Calculated properties

At the DFT (r2SCAN) level, a Zn atom (bonded to 4 O; 2.39 Å from the defect) at interstitial H (charge -1; as a hydroxyl; nearest metals Ga at 2.4 Å, In at 2.4 Å, Zn at 2.4 Å, In at 2.7 Å and Ga at 3.4 Å) in amorphous InGaZnO4 (cooled at 3 K/ps) (remark: such values missed their lab check; a learned potential made the glass; metals trap two of the electrons, and in HSE06 such forms are almost never as stable as charge +1; includes a lasting rearrangement of the glass) shows an electric quadrupole interaction constant C_Q(⁶⁷Zn) of 22.8 MHz and an electric field gradient asymmetry parameter of 0.16.
According to DFT (r2SCAN), a Zn atom (bonded to 5 O at 1.99 to 2.20 Å) in amorphous indium gallium zinc oxide with an atomic ratio of In:Ga:Zn = 5:1:3 (pristine structure from quench run 3) (remark: such values missed their lab check; a learned potential made the glass) has an electric quadrupole interaction constant C_Q(⁶⁷Zn) of 12.8 MHz and an electric field gradient asymmetry parameter of 0.47.
According to HSE06 on r²SCAN geometries, a Zn atom (bonded to 4 O; 2.51 Å from the defect) at an O vacancy holding two H (charge 0; as two H on metals; the missing O was bonded to 3 In; nearest metals In at 2.0 Å, In at 2.3 Å, In at 2.8 Å, Zn at 3.5 Å and Zn at 3.6 Å) in amorphous indium zinc oxide with an atomic In:Zn ratio of 1:5 (remark: such values missed their lab check; a learned potential made the glass) has an electric quadrupole interaction constant C_Q(⁶⁷Zn) of 15.9 MHz.
At the DFT (r2SCAN) level, a Zn atom (bonded to 5 O; 4.00 Å from the defect) at interstitial H (charge -1; as a hydroxyl; nearest metals Ga at 2.4 Å, Zn at 2.5 Å, Zn at 2.5 Å, Zn at 2.6 Å and Zn at 3.0 Å) in amorphous gallium zinc oxide with an atomic Ga:Zn ratio of 1:5 (remark: such values missed their lab check; a learned potential made the glass; it may ionize in a larger cell; metals trap two of the electrons, and in HSE06 such forms are almost never as stable as charge +1; includes a lasting rearrangement of the glass) shows an electric quadrupole interaction constant C_Q(⁶⁷Zn) of 17.8 MHz and an electric field gradient asymmetry parameter of 0.47.
According to LAK on r²SCAN geometries, a Zn atom (bonded to 4 O; 3.07 Å from the defect) at an O vacancy holding two H (charge +2; as one H on metal and a hydroxyl; the missing O was bonded to 1 In, 1 Ga and 2 Zn; nearest metals Ga at 1.9 Å, Zn at 2.0 Å, Zn at 2.2 Å, In at 3.1 Å and Ga at 3.5 Å) in amorphous indium gallium zinc oxide with an atomic ratio of In:Ga:Zn = 1:3:6 (remark: such values missed their lab check; a learned potential made the glass) has an electric quadrupole interaction constant C_Q(⁶⁷Zn) of -14.6 MHz.
According to DFT (r2SCAN), a Zn atom (bonded to 4 O; 3.69 Å from the defect) at an O vacancy holding one H (charge +1; as H on metal; the missing O was bonded to 1 In and 3 Zn; nearest metals In at 1.9 Å, Zn at 2.0 Å, Zn at 2.0 Å, Zn at 2.3 Å and Zn at 3.4 Å) in amorphous indium zinc oxide with an atomic In:Zn ratio of 1:3 (remark: such values missed their lab check; a learned potential made the glass; includes a lasting rearrangement of the glass) has an electric quadrupole interaction constant C_Q(⁶⁷Zn) of 30.1 MHz and an electric field gradient asymmetry parameter of 0.35.
At the DFT (r2SCAN) level, a Zn atom (bonded to 5 O; 3.35 Å from the defect) at interstitial H (charge -1; as H on metal; nearest metals In at 1.9 Å, Zn at 1.9 Å, Zn at 3.0 Å, In at 3.1 Å and In at 3.3 Å) in amorphous indium gallium zinc oxide with an atomic ratio of In:Ga:Zn = 5:1:6 (remark: such values missed their lab check; a learned potential made the glass; usually not the lowest form at this charge; the sign means little, as η is near 1) shows an electric quadrupole interaction constant C_Q(⁶⁷Zn) of -16.2 MHz and an electric field gradient asymmetry parameter of 0.97.
According to r²SCAN with semicore states, a Zn atom (bonded to 4 O at 1.93 to 2.05 Å) in amorphous Ga-Zn oxide (Ga:Zn = 1:2) (defect-free, quenched sample 1) (remark: such values missed their lab check; a learned potential made the glass) has an electric quadrupole interaction constant C_Q(⁶⁷Zn) of 21.7 MHz.
According to HSE06 on r²SCAN geometries, a Zn atom (bonded to 4 O at 1.93 to 2.05 Å) (the higher in coupling of 2 such) in amorphous In-Ga-Zn oxide (In:Ga:Zn = 1:1:2) (defect-free, quenched sample 5) (remark: such values missed their lab check; a learned potential made the glass) has an electric quadrupole interaction constant C_Q(⁶⁷Zn) of 26.6 MHz.
At the HSE06 on r²SCAN geometries level, a Zn atom (bonded to 5 O; 3.95 Å from the defect) at an O vacancy (charge +2; the missing O was bonded to 1 In and 2 Ga; nearest metals Ga at 2.2 Å, In at 2.6 Å, Ga at 3.0 Å, Zn at 3.4 Å and In at 3.5 Å) in amorphous In-Ga-Zn oxide (In:Ga:Zn = 1:3:2) (remark: such values missed their lab check; a learned potential made the glass; includes a lasting rearrangement of the glass) shows an electric quadrupole interaction constant C_Q(⁶⁷Zn) of -26.5 MHz.
At the LAK on r²SCAN geometries level, a Zn atom (bonded to 4 O at 1.96 to 2.03 Å) in amorphous In-Ga-Zn oxide (In:Ga:Zn = 3:1:2) (defect-free, quenched sample 5) (remark: such values missed their lab check; a learned potential made the glass) shows an electric quadrupole interaction constant C_Q(⁶⁷Zn) of -4.7 MHz.
According to LAK on r²SCAN geometries, a Zn atom (neighbours O at 1.87, 1.90, 1.96 and 2.28 Å; nearest metal Zn at 3.01 Å; 2.19 Å from the defect) at an O vacancy (charge +2; the missing O was bonded to 1 In, 1 Ga and 1 Zn; nearest metals Zn at 2.2 Å, In at 2.2 Å, Ga at 2.3 Å, Zn at 3.3 Å and In at 3.4 Å) in amorphous indium gallium zinc oxide with an atomic ratio of In:Ga:Zn = 4:2:3 (remark: such values missed their lab check; a learned potential made the glass) has an electric quadrupole interaction constant C_Q(⁶⁷Zn) of 42.9 MHz and an electric field gradient asymmetry parameter of 0.49.